Relaxed structures from a DFT study of these cases:
- an O vacancy with added NH near the interface of orthorhombic HfO2(100) on amorphous SiO2
- an O vacancy near the interface of orthorhombic HfO2(100) on amorphous SiO2

They can include metastable forms and reference structures, such as a clean host or a free molecule. Learned potentials proposed many of the starting structures, and made any amorphous part.

A periodic cell (HHf50NO173Si37), relaxed in r2SCAN:
262
Lattice="11.2608 0 0 0.0512 11.2991 0 0 0 25.829" pbc="T T T"
O 9.639 7.993 0.004
O 11.152 10.242 0.031
O 6.699 1.093 0.134
O 2.867 6.028 0.169
O 4.929 7.652 0.216
O 9.265 1.923 0.302
O 0.333 6.778 0.326
O 7.231 8.857 0.267
O 4.848 4.154 0.422
O 2.44 10.93 0.388
Hf 2.399 1.856 0.946
Hf 9.068 4.131 0.951
Hf 1.083 4.969 0.951
Hf 3.54 9.305 1.081
Hf 11.246 8.594 1.185
Hf 6.8 10.704 1.248
Hf 4.613 5.886 1.29
Hf 10.42 0.629 1.435
Hf 5.872 2.804 1.352
Hf 8.193 7.395 1.402
O 8.751 10.717 1.743
O 4.219 1.605 1.779
O 10.861 3.697 1.838
O 6.552 6.194 1.869
O 1.848 8.431 1.887
O 0.947 1.105 2.45
O 7.668 3.332 2.416
O 2.015 3.409 2.43
O 5.314 10.064 2.39
O 8.858 5.6 2.57
O 4.149 7.891 2.64
O 9.89 7.915 2.55
O 6.462 1.027 2.716
O 3.217 5.58 2.668
O 10.994 10.205 2.669
O 0.72 6.115 2.947
O 5.289 3.998 3.036
O 7.477 8.636 2.995
O 3.015 10.681 3.024
O 9.763 1.629 3.118
Hf 4.592 0.525 3.597
Hf 0.261 2.855 3.609
Hf 7.03 5.108 3.639
Hf 2.414 7.31 3.61
Hf 9.236 9.674 3.706
Hf 7.914 1.822 4.012
Hf 3.417 4.07 4.016
Hf 10.266 6.29 4.012
Hf 5.63 8.569 3.956
Hf 1.258 10.85 3.975
O 3.473 1.969 4.454
O 10.29 4.227 4.512
O 5.793 6.505 4.474
O 1.237 8.757 4.495
O 8.053 11.063 4.516
O 0.501 1.3 5.018
O 9.522 8.088 5.041
O 5.037 10.329 5.01
O 7.262 3.57 5.05
O 2.728 5.819 5.118
O 1.664 3.55 5.214
O 8.426 5.818 5.194
O 3.916 8.064 5.236
O 10.665 10.353 5.243
O 6.14 1.309 5.298
O 4.641 4.256 5.727
O 0.159 6.514 5.732
O 6.906 8.799 5.682
O 2.442 11.052 5.722
O 9.113 2.028 5.758
Hf 2.291 1.808 6.267
Hf 9.06 4.083 6.279
Hf 4.545 6.337 6.266
Hf 0.066 8.612 6.252
Hf 6.813 10.868 6.263
Hf 10.321 0.644 6.596
Hf 8.074 7.408 6.577
Hf 3.631 9.652 6.6
Hf 5.828 2.88 6.654
Hf 1.354 5.124 6.656
O 6.384 6.208 7.106
O 1.907 8.516 7.123
O 8.633 10.794 7.142
O 4.106 1.731 7.175
O 10.892 3.959 7.155
O 0.831 1.141 7.587
O 9.854 7.936 7.618
O 5.387 10.214 7.636
O 7.604 3.43 7.704
O 3.142 5.651 7.693
O 8.729 5.668 7.806
O 4.263 7.951 7.834
O 10.997 10.18 7.792
O 6.499 1.161 7.939
O 1.986 3.385 7.917
O 7.49 8.532 8.323
O 9.739 1.728 8.423
O 5.227 3.93 8.428
O 0.761 6.237 8.357
O 3.064 10.777 8.372
Hf 9.174 9.722 8.839
Hf 4.723 0.653 8.938
Hf 0.183 2.887 8.934
Hf 6.902 5.203 8.9
Hf 2.502 7.411 8.86
Hf 10.147 6.393 9.148
Hf 1.215 10.807 9.128
Hf 7.898 1.93 9.326
Hf 5.675 8.676 9.277
Hf 3.403 4.038 9.357
O 1.198 8.738 9.634
O 5.652 6.576 9.682
O 10.229 4.311 9.776
O 8.199 11.212 9.921
O 3.501 1.957 9.975
O 0.63 1.239 10.1
O 9.532 8.155 10.195
O 5.132 10.442 10.229
O 2.722 5.839 10.262
O 10.645 10.369 10.31
O 7.272 3.705 10.393
O 8.355 5.96 10.367
O 3.87 8.193 10.504
O 6.145 1.461 10.586
O 1.588 3.577 10.618
O 11.147 6.501 11.005
O 6.952 8.909 10.956
O 9.106 2.199 11.148
O 4.632 4.295 11.054
O 2.232 10.812 11.104
Hf 0.07 8.636 11.352
Hf 2.165 1.566 11.502
Hf 9.023 4.272 11.466
Hf 4.424 6.4 11.453
Hf 6.715 10.927 11.627
Hf 9.964 0.421 11.662
Hf 8.201 7.533 11.822
Hf 1.256 5.362 11.863
Hf 5.897 3.04 12.085
O 6.358 6.336 12.143
N 1.825 8.001 12.222
Hf 3.343 9.466 12.25
O 10.837 4.02 12.494
O 8.456 11.014 12.547
O 0.275 1.492 12.604
O 3.47 0.971 12.928
O 3.102 5.686 12.903
O 9.884 8.144 12.863
O 11.001 10.265 12.888
O 8.761 5.786 12.959
O 5.173 10.328 13.036
O 6.098 1.237 13.085
H 1.419 7.823 13.139
O 7.465 3.776 13.204
O 4.616 7.721 13.163
O 1.915 3.25 13.251
Si 0.291 2.895 13.391
O 7.294 8.231 13.543
O 4.559 3.355 13.589
Si 6.096 7.196 13.562
Si 4.797 0.485 13.738
O 0.868 5.827 13.825
Si 10.353 9.242 13.987
Si 7.81 5.124 14.121
O 2.715 9.78 14.133
Si 3.177 3.443 14.377
Si 2.363 6.034 14.377
O 6.473 5.971 14.604
O 0.363 8.658 14.801
O 11.011 2.7 14.855
O 9.233 9.601 15.099
O 2.919 4.789 15.241
O 2.597 7.381 15.227
Si 1.933 8.871 15.196
O 4.779 0.629 15.371
O 2.85 2.263 15.447
O 8.709 4.963 15.45
O 0.412 0.291 15.947
Si 11.053 1.762 16.169
Si 4.104 1.773 16.339
O 9.507 7.344 16.41
O 5.035 3.114 16.497
O 9.502 1.543 16.578
Si 9.216 8.936 16.593
Si 9.406 5.757 16.689
O 1.843 9.509 16.695
O 10.804 5.009 17.03
Si 0.605 10.462 17.128
O 7.482 3.075 17.247
O 0.574 2.62 17.295
O 7.79 9.151 17.388
O 10.461 9.655 17.372
Si 6.021 3.57 17.695
Si 8.668 2.163 17.812
O 3.691 1.349 17.856
Si 11.062 3.799 18.094
O 6.076 5.146 18.096
O 8.617 5.558 18.07
O 0.939 11.289 18.481
O 8.008 0.957 18.648
O 9.702 3.088 18.663
Si 7.072 8.907 18.854
O 5.56 2.747 19.007
Si 7.316 5.796 18.957
O 7.288 7.368 19.243
O 5.459 9.065 19.152
Si 4.26 1.84 19.315
O 0.676 4.31 19.325
O 1.274 6.892 19.667
Si 8.423 0.087 19.94
O 7.802 9.924 19.879
Si 0.342 10.938 19.942
O 10.056 11.279 20
O 4.737 0.545 20.13
O 0.535 9.356 20.074
O 3.293 2.657 20.351
O 7.459 5.061 20.383
Si 1.163 5.426 20.352
O 3.08 8.73 20.38
Si 1.549 8.224 20.554
Si 4.689 8.786 20.577
O 2.632 5.097 20.904
O 0.998 0.469 21.114
O 7.974 0.885 21.246
O 5.081 4.354 21.163
O 5.187 7.428 21.314
Si 3.571 3.9 21.395
O 0.181 5.512 21.643
Si 4.698 0.18 21.711
Si 6.579 4.62 21.66
O 5.071 9.908 21.689
O 1.091 7.922 22.084
O 7.226 3.266 22.235
O 3.267 0.442 22.352
Si 7.241 1.673 22.412
Si 1.697 0.678 22.539
O 5.75 1.071 22.553
O 6.489 5.766 22.806
Si 0.454 6.608 22.811
Si 5.455 7.018 22.864
O 3.394 3.671 22.998
O 1.401 2.157 23.131
O 4.074 6.69 23.623
O 1.233 10.9 23.647
O 10.353 6.77 23.659
O 6.167 8.214 23.722
O 8.103 1.42 23.764
O 1.607 6.191 23.85
Si 2.525 2.863 24.109
Si 2.813 6.955 24.641
O 3.319 1.748 24.947
O 2.639 8.486 25.136
Si 10.139 6.444 25.248
Si 5.861 8.685 25.22
Si 1.14 11.082 25.233
Si 7.901 1.938 25.255
O 1.88 3.592 25.47
O 10.631 4.793 25.501
O 7.406 3.437 25.609
O 5.188 10.111 25.6
O 0.583 1.252 25.753
O 8.592 5.901 25.796

A periodic cell (HHf50NO173Si37, charge +1, net moment 1 μB), relaxed in r2SCAN:
262
Lattice="11.2608 0 0 0.0512 11.2991 0 0 0 25.829" pbc="T T T"
O 9.627 7.962 0.008
O 11.149 10.219 0.037
O 6.691 1.066 0.147
O 2.853 6.013 0.133
O 4.914 7.652 0.216
O 9.257 1.871 0.279
O 0.326 6.748 0.319
O 7.22 8.833 0.286
O 4.841 4.119 0.426
O 2.435 10.914 0.391
Hf 2.405 1.821 0.94
Hf 9.07 4.087 0.934
Hf 1.081 4.942 0.944
Hf 3.53 9.29 1.092
Hf 11.243 8.561 1.175
Hf 5.871 2.769 1.348
Hf 4.601 5.87 1.25
Hf 6.8 10.681 1.259
Hf 10.42 0.593 1.427
Hf 8.186 7.359 1.399
O 4.223 1.565 1.793
O 10.862 3.658 1.834
O 8.752 10.675 1.759
O 6.539 6.156 1.865
O 1.84 8.399 1.898
O 7.673 3.291 2.411
O 2.017 3.364 2.439
O 5.33 10.026 2.418
O 0.946 1.06 2.453
O 3.218 5.537 2.632
O 8.853 5.56 2.571
O 9.892 7.875 2.55
O 6.468 0.99 2.727
O 4.148 7.858 2.652
O 10.996 10.165 2.676
O 0.719 6.075 2.945
O 5.298 3.94 3.048
O 7.485 8.579 3.021
O 3.022 10.639 3.025
O 9.765 1.591 3.117
Hf 4.601 0.481 3.601
Hf 0.267 2.808 3.597
Hf 7.028 5.064 3.623
Hf 2.411 7.264 3.597
Hf 9.239 9.628 3.701
Hf 7.924 1.78 4.004
Hf 3.421 4.024 3.988
Hf 10.26 6.25 3.999
Hf 5.631 8.526 3.96
Hf 1.264 10.805 3.971
O 3.481 1.922 4.465
O 10.299 4.188 4.514
O 5.797 6.46 4.473
O 1.253 8.712 4.514
O 8.067 11.019 4.535
O 0.508 1.249 5.019
O 7.277 3.524 5.048
O 5.045 10.283 5.032
O 2.739 5.765 5.083
O 9.53 8.045 5.053
O 1.666 3.501 5.201
O 8.43 5.778 5.202
O 6.147 1.257 5.303
O 3.923 8.014 5.261
O 10.673 10.301 5.256
O 4.656 4.205 5.715
O 0.165 6.476 5.724
O 6.913 8.753 5.709
O 2.456 11 5.731
O 9.124 1.98 5.763
Hf 4.566 6.277 6.245
Hf 0.072 8.561 6.248
Hf 2.3 1.757 6.253
Hf 9.075 4.038 6.264
Hf 6.83 10.818 6.265
Hf 10.322 0.587 6.59
Hf 5.849 2.832 6.629
Hf 1.354 5.072 6.615
Hf 8.091 7.366 6.578
Hf 3.644 9.601 6.608
O 6.407 6.169 7.105
O 4.115 1.706 7.2
O 10.893 3.903 7.16
O 1.901 8.496 7.161
O 8.643 10.733 7.171
O 0.832 1.08 7.582
O 3.141 5.593 7.625
O 9.861 7.899 7.648
O 7.625 3.388 7.703
O 5.407 10.158 7.664
O 8.768 5.626 7.826
O 11.003 10.119 7.821
O 6.51 1.113 7.943
O 1.982 3.322 7.874
O 4.268 7.902 7.869
O 0.76 6.205 8.332
O 9.737 1.682 8.426
O 5.272 3.917 8.391
O 7.504 8.476 8.372
O 3.078 10.722 8.392
Hf 2.5 7.339 8.837
Hf 4.741 0.579 8.936
Hf 0.183 2.806 8.896
Hf 6.95 5.163 8.871
Hf 9.188 9.666 8.873
Hf 1.222 10.719 9.129
Hf 3.45 3.932 9.244
Hf 10.177 6.383 9.17
Hf 7.898 1.877 9.323
Hf 5.687 8.634 9.293
O 5.693 6.541 9.674
O 1.26 8.664 9.745
O 10.344 4.322 9.836
O 3.519 1.877 9.948
O 8.221 11.169 9.949
O 0.623 1.139 10.093
O 2.736 5.7 10.12
O 9.588 8.114 10.276
O 5.114 10.382 10.286
O 7.282 3.668 10.384
O 8.393 5.927 10.386
O 10.672 10.294 10.351
O 1.599 3.422 10.517
O 6.162 1.41 10.607
O 3.84 8.091 10.585
O 4.636 4.217 10.985
O 0.05 6.537 11.021
O 6.959 8.88 10.997
O 9.134 2.172 11.121
O 2.248 10.722 11.164
Hf 4.486 6.28 11.376
Hf 2.186 1.48 11.473
Hf 9.011 4.228 11.467
Hf 0.136 8.614 11.459
Hf 9.985 0.399 11.647
Hf 1.227 5.098 11.627
Hf 6.718 10.906 11.669
Hf 8.204 7.5 11.854
Hf 5.915 3.025 12.094
O 6.377 6.253 12.153
Hf 3.415 9.437 12.301
O 10.83 3.966 12.459
O 0.334 1.471 12.608
O 2.851 5.827 12.557
O 8.466 11.014 12.558
N 1.859 8.025 12.691
O 3.501 1.07 12.909
O 9.894 8.111 12.932
O 10.976 10.264 12.904
O 8.81 5.748 12.981
O 6.095 1.252 13.128
O 5.148 10.351 13.128
O 1.914 3.387 13.166
O 7.528 3.73 13.2
O 4.579 7.55 13.232
Si 0.337 2.884 13.372
O 4.58 3.539 13.522
Si 6.09 7.077 13.597
O 7.253 8.156 13.559
Si 4.768 0.547 13.782
O 0.743 5.871 13.771
H 11.213 6.422 13.834
Si 2.295 6.548 14.013
Si 10.278 9.292 14.021
O 2.635 9.934 14.11
Si 7.869 5.063 14.151
Si 3.186 3.766 14.285
O 6.513 5.871 14.626
O 11.043 2.784 14.827
O 2.945 5.233 14.859
O 0.273 8.783 14.889
O 9.118 9.631 15.089
Si 1.853 9.054 15.221
O 2.491 7.574 15.261
O 4.649 0.805 15.385
O 2.851 2.65 15.42
O 8.777 4.955 15.478
O 0.314 0.377 15.925
Si 11.022 1.87 16.156
Si 4.035 2.016 16.323
O 9.466 7.379 16.394
O 9.461 1.733 16.524
O 5.06 3.272 16.519
Si 9.141 8.969 16.593
Si 9.399 5.799 16.738
O 1.782 9.696 16.718
O 10.815 5.101 17.099
Si 0.489 10.578 17.139
O 0.582 2.703 17.265
O 7.473 3.166 17.359
O 7.717 9.152 17.384
O 10.367 9.727 17.358
O 3.566 1.567 17.818
Si 8.689 2.252 17.84
Si 6.006 3.658 17.773
Si 11.098 3.859 18.12
O 8.589 5.611 18.099
O 6.052 5.224 18.203
O 0.674 0.152 18.482
O 8.126 0.963 18.61
O 9.744 3.145 18.698
Si 7.019 8.933 18.861
O 5.514 2.778 19.034
Si 7.319 5.858 19.034
O 5.4 9.028 19.118
Si 4.171 1.921 19.304
O 0.759 4.317 19.334
O 7.326 7.429 19.323
O 1.283 6.91 19.658
O 0.602 9.402 19.946
O 7.681 10.006 19.864
Si 8.391 0.118 19.953
Si 0.283 10.967 19.963
O 4.584 0.563 20.055
O 9.989 11.165 20.193
O 3.26 2.729 20.393
O 7.482 5.103 20.446
Si 1.19 5.455 20.364
O 3.07 8.734 20.444
Si 1.529 8.252 20.535
Si 4.677 8.797 20.574
O 2.651 5.172 20.967
O 0.979 0.488 21.115
O 7.902 1.01 21.179
O 5.094 4.389 21.206
O 5.199 7.454 21.32
Si 3.577 3.957 21.439
Si 4.651 0.211 21.642
O 0.167 5.533 21.623
O 5.104 9.957 21.628
Si 6.587 4.665 21.717
O 0.971 7.985 22.043
O 7.226 3.324 22.323
O 3.243 0.405 22.354
Si 7.188 1.724 22.396
Si 1.681 0.674 22.54
O 5.679 1.156 22.459
Si 0.407 6.644 22.783
O 6.487 5.815 22.855
Si 5.448 7.059 22.871
O 3.394 3.701 23.037
O 1.411 2.152 23.143
O 4.06 6.732 23.619
O 1.21 10.892 23.644
O 8.029 1.372 23.744
O 10.315 6.749 23.654
O 6.147 8.266 23.724
O 1.582 6.255 23.808
Si 2.534 2.853 24.118
Si 2.789 6.973 24.625
O 3.331 1.735 24.952
Si 7.886 1.899 25.238
Si 10.128 6.413 25.241
O 2.614 8.492 25.159
Si 5.85 8.691 25.232
Si 1.135 11.06 25.23
O 1.881 3.566 25.484
O 10.629 4.762 25.495
O 7.404 3.401 25.606
O 5.181 10.111 25.637
O 0.581 1.229 25.759
O 8.587 5.865 25.801

A periodic cell (HHf50NO173Si37, charge +1, net moment 1 μB), relaxed in r2SCAN:
262
Lattice="11.2608 0 0 0.0512 11.2991 0 0 0 25.829" pbc="T T T"
O 9.619 7.977 0.017
O 11.132 10.229 0.045
O 6.675 1.084 0.138
O 2.854 6.018 0.149
O 4.918 7.649 0.244
O 9.242 1.892 0.286
O 0.319 6.763 0.327
O 7.217 8.849 0.299
O 4.836 4.141 0.423
O 2.418 10.916 0.401
Hf 9.052 4.109 0.937
Hf 1.072 4.95 0.929
Hf 2.385 1.834 0.952
Hf 3.526 9.298 1.094
Hf 11.226 8.577 1.191
Hf 5.857 2.786 1.345
Hf 4.592 5.871 1.284
Hf 6.779 10.7 1.255
Hf 10.399 0.61 1.434
Hf 8.174 7.377 1.412
O 4.204 1.592 1.799
O 10.845 3.685 1.833
O 8.73 10.697 1.761
O 6.527 6.18 1.882
O 1.83 8.416 1.895
O 7.648 3.32 2.413
O 1.996 3.393 2.431
O 5.307 10.05 2.415
O 0.922 1.088 2.461
O 8.837 5.582 2.579
O 9.871 7.901 2.562
O 6.447 1.017 2.719
O 3.19 5.567 2.656
O 4.124 7.885 2.68
O 10.977 10.187 2.681
O 5.269 3.983 3.042
O 0.698 6.108 2.96
O 7.462 8.597 3.031
O 2.998 10.671 3.038
O 9.742 1.617 3.119
Hf 4.58 0.51 3.605
Hf 0.241 2.839 3.599
Hf 7.007 5.094 3.637
Hf 2.38 7.29 3.61
Hf 9.212 9.66 3.709
Hf 7.895 1.81 4.006
Hf 3.395 4.055 4.001
Hf 10.237 6.279 4.01
Hf 5.611 8.55 3.978
Hf 1.241 10.834 3.98
O 3.448 1.954 4.459
O 10.267 4.214 4.514
O 5.775 6.481 4.503
O 1.23 8.742 4.52
O 8.028 11.05 4.522
O 0.485 1.286 5.03
O 5.011 10.311 5.034
O 7.244 3.556 5.057
O 2.712 5.804 5.119
O 9.503 8.076 5.059
O 1.639 3.541 5.201
O 8.403 5.808 5.216
O 6.114 1.297 5.293
O 3.921 8.037 5.31
O 10.645 10.339 5.252
O 4.614 4.241 5.732
O 0.132 6.504 5.74
O 6.889 8.789 5.714
O 2.421 11.028 5.745
O 9.095 2.015 5.759
Hf 2.276 1.795 6.253
Hf 9.053 4.066 6.269
Hf 4.536 6.296 6.282
Hf 11.294 8.6 6.254
Hf 6.79 10.857 6.259
Hf 10.301 0.634 6.594
Hf 5.812 2.868 6.649
Hf 1.328 5.11 6.629
Hf 8.053 7.396 6.591
Hf 3.606 9.63 6.629
O 10.881 3.937 7.147
O 6.363 6.21 7.149
O 8.614 10.779 7.136
O 4.093 1.715 7.166
O 1.873 8.498 7.155
O 0.816 1.134 7.607
O 9.822 7.932 7.645
O 7.6 3.411 7.712
O 3.103 5.642 7.708
O 5.371 10.194 7.662
O 8.72 5.656 7.831
O 10.971 10.163 7.807
O 6.475 1.165 7.929
O 1.977 3.372 7.877
O 4.216 7.947 7.97
O 9.723 1.7 8.422
O 5.22 3.952 8.42
O 0.729 6.237 8.36
O 7.456 8.525 8.374
O 3.034 10.772 8.391
Hf 9.12 9.723 8.849
Hf 4.714 0.63 8.914
Hf 0.18 2.9 8.931
Hf 6.941 5.15 8.889
Hf 2.417 7.381 8.867
Hf 1.168 10.835 9.105
Hf 10.12 6.415 9.184
Hf 7.896 1.886 9.317
Hf 3.351 4.022 9.321
Hf 5.662 8.69 9.329
O 10.229 4.339 9.737
O 1.207 8.767 9.705
O 5.776 6.582 9.762
O 8.025 11.145 9.846
O 3.518 1.95 9.907
O 0.563 1.247 10.137
O 9.471 8.164 10.24
O 2.75 5.849 10.315
O 5.08 10.448 10.271
O 10.579 10.414 10.333
O 7.303 3.677 10.414
O 8.331 5.957 10.439
O 1.621 3.535 10.536
O 6.151 1.461 10.632
O 3.969 8.162 10.723
O 4.675 4.225 11.034
O 11.178 6.556 11.002
O 9.188 2.188 11.09
O 6.895 8.885 11.107
O 2.164 10.889 11.063
Hf 4.551 6.237 11.341
Hf 2.182 1.662 11.426
Hf 9.103 4.253 11.44
Hf 11.216 8.681 11.361
Hf 6.724 10.929 11.646
Hf 10.114 0.513 11.726
Hf 8.106 7.502 11.952
Hf 6.004 2.987 12.12
Hf 1.33 5.727 12.132
Hf 3.245 9.588 12.107
N 1.772 8.028 12.18
O 10.925 4.126 12.457
O 6.166 6.383 12.51
O 8.508 11.103 12.472
O 0.428 1.63 12.664
O 3.445 1.014 12.882
O 9.801 8.212 12.878
O 11.022 10.299 12.932
O 8.799 5.731 12.955
O 3.326 6.135 13.026
O 5.074 10.271 13.029
O 6.063 1.177 13.13
O 7.715 3.593 13.215
O 2.013 3.619 13.271
Si 0.429 3.076 13.392
O 4.653 3.445 13.555
Si 4.717 0.447 13.733
O 7.362 8.046 13.823
O 0.667 6.03 13.903
Si 10.309 9.29 14.005
O 2.65 9.718 14.035
Si 6.303 6.902 14.093
Si 8.152 4.877 14.191
Si 3.302 3.644 14.386
H 0.505 6.767 14.5
Si 3.46 6.475 14.643
O 11.152 2.865 14.849
O 4.886 7.243 14.755
O 0.302 8.642 14.799
O 6.854 5.581 14.856
O 9.195 9.657 15.103
Si 1.862 8.941 15.197
O 3.32 5 15.271
O 4.62 0.618 15.356
O 2.87 2.464 15.41
O 9.192 4.835 15.421
O 2.464 7.457 15.409
O 0.382 0.407 15.915
Si 11.107 1.912 16.145
Si 4.048 1.82 16.326
O 9.54 7.361 16.39
O 9.545 1.747 16.51
O 5.103 3.055 16.494
Si 9.193 8.951 16.586
O 1.778 9.67 16.647
Si 9.54 5.772 16.725
Si 0.525 10.589 17.113
O 0.644 2.724 17.29
O 10.94 5.18 17.281
O 10.414 9.723 17.345
O 7.509 3.069 17.352
O 7.758 9.127 17.355
Si 6.024 3.519 17.743
O 3.575 1.426 17.833
Si 8.764 2.211 17.84
O 8.54 5.531 17.942
O 6.027 5.096 18.146
Si 11.166 3.847 18.192
O 0.72 0.136 18.47
O 8.251 0.902 18.617
O 9.785 3.137 18.706
Si 7.064 8.885 18.833
Si 7.308 5.774 18.927
O 5.537 2.655 19.017
O 5.458 9.03 19.144
O 7.306 7.346 19.206
Si 4.178 1.83 19.313
O 0.815 4.228 19.442
O 1.351 6.854 19.683
O 7.795 9.914 19.839
O 0.688 9.359 19.89
Si 8.478 0.042 19.96
Si 0.362 10.923 19.953
O 4.563 0.483 20.091
O 10.075 11.115 20.242
O 3.287 2.683 20.386
O 7.501 5.062 20.362
Si 1.241 5.413 20.419
Si 1.589 8.216 20.533
O 3.131 8.698 20.467
Si 4.739 8.775 20.599
O 2.701 5.134 21.019
O 1.089 0.428 21.099
O 7.933 0.898 21.189
O 5.14 4.32 21.175
O 5.257 7.425 21.332
Si 3.626 3.9 21.442
Si 4.683 0.17 21.683
Si 6.637 4.624 21.657
O 0.201 5.528 21.658
O 5.167 9.923 21.67
O 0.994 7.989 22.034
O 7.31 3.284 22.235
O 3.293 0.35 22.433
O 5.712 1.157 22.445
Si 7.234 1.689 22.371
Si 1.726 0.639 22.552
O 6.53 5.759 22.814
Si 0.429 6.661 22.799
Si 5.493 7.006 22.881
O 3.457 3.649 23.042
O 1.449 2.13 23.126
O 4.101 6.687 23.634
O 8.046 1.376 23.747
O 10.333 6.779 23.663
O 1.201 10.886 23.655
O 1.606 6.27 23.819
O 6.186 8.203 23.754
Si 2.555 2.838 24.12
Si 2.826 6.968 24.632
O 3.333 1.73 24.981
O 2.655 8.493 25.148
Si 7.876 1.914 25.235
Si 10.123 6.434 25.247
Si 5.853 8.676 25.242
Si 1.119 11.068 25.24
O 1.876 3.573 25.465
O 10.617 4.78 25.49
O 7.394 3.418 25.598
O 5.178 10.103 25.621
O 0.567 1.24 25.762
O 8.577 5.885 25.805
